Computed values

Compound, Symmetry, observed, Theory, Remark, Result
trigonal Se, P3121, "density 4.8 g/cm³ (hexagonal, 300 K), a = 4.366, c = 4.959 Å (grey hexagonal)", DFT (PBE), -, density ρ 4.532 g/cm³; mean nearest-neighbour distance 2.407 angstrom; unit-cell parameter c 5.056 angstrom; average distance from the Se site to its 2 nearest neighbors 2.407 angstrom
NaFeHf2O6, Amm2, -, DFT (r2SCAN), not the ground state, density ρ 6.462 g/cm³; mean nearest-neighbour distance 2.011 angstrom; cell length a 8.061 angstrom; b lattice parameter 5.594 angstrom; average distance from the Na site to its 20 nearest neighbors 3.286 angstrom
TiHfPbEuO6, F-43m, -, DFT (PBE), -, density ρ 8.557 g/cm³; mean nearest-neighbour distance 2.161 angstrom; cell length a 8.088 angstrom; average distance from the Pb site to its 12 nearest neighbors 2.860 angstrom
Ru, Im-3m, "Ru (cph, P63/mmc): density 12.45 g/cm³ (293 K)", DFT (PBEsol), -, density ρ 12.23 g/cm³; mean nearest-neighbour distance 2.612 angstrom; cell length a 3.016 angstrom; min. NN distance for Ru 2.612 angstrom
ordered Cd0.75Zn0.25Te, P3m1, -, DFT (PBEsol), -, density ρ 5.864 g/cm³; mean nearest-neighbour distance 2.735 angstrom; cell length a 4.489 angstrom; unit-cell parameter c 14.82 angstrom; average distance from the Te site to its 4 nearest neighbors 2.760 angstrom
CoF3, Pm-3m, CoF3 (phase not stated): density 3.88 g/cm³ (hexagonal crystals), DFT (PBE), -, density ρ 3.428 g/cm³; mean nearest-neighbour distance 1.915 angstrom; cell length a 3.829 angstrom; min. NN distance for Co 1.915 angstrom
BaPbHf2O6, Amm2, -, DFT (PBEsol), -, density ρ 9.357 g/cm³; mean nearest-neighbour distance 2.160 angstrom; cell length a 8.254 angstrom; b lattice parameter 5.830 angstrom; unit-cell parameter c 5.883 angstrom; average distance from the Hf site to its 6 nearest neighbors 2.072 angstrom
Li2SbVO6, R-3, -, DFT (PBEsol), -, density ρ 4.801 g/cm³; mean nearest-neighbour distance 1.896 angstrom; cell length a 5.007 angstrom; unit-cell parameter c 13.51 angstrom; average distance from the V site to its 6 nearest neighbors 1.872 angstrom
indium phosphate (InPO4), P3121, InPO4 (Cmcm): density 4.9 g/cm³, DFT (PBEsol), -, density ρ 4.135 g/cm³; mean nearest-neighbour distance 1.629 angstrom; cell length a 4.981 angstrom; unit-cell parameter c 11.77 angstrom; average distance from the In site to its 4 nearest neighbors 2.043 angstrom
ordered Cd0.25Mg0.75F2, C2/m, -, DFT (PBEsol), -, density ρ 3.915 g/cm³; mean nearest-neighbour distance 2.005 angstrom; cell length a 9.370 angstrom; b lattice parameter 6.359 angstrom; unit-cell parameter c 4.803 angstrom; angle between the a and c axes of the conventional cell 90.72 deg
Al3YTi2O9, Cmmm, -, DFT (PBE), -, density ρ 4.537 g/cm³; mean nearest-neighbour distance 1.895 angstrom; cell length a 5.190 angstrom; b lattice parameter 15.79 angstrom; unit-cell parameter c 3.659 angstrom; average distance from the Ti site to its 12 nearest neighbors 2.596 angstrom
AlGaP2, P3m1, -, DFT (PBEsol), -, density ρ 3.246 g/cm³; mean nearest-neighbour distance 2.359 angstrom; cell length a 3.847 angstrom; unit-cell parameter c 12.66 angstrom; average distance from the Al site to its 4 nearest neighbors 2.364 angstrom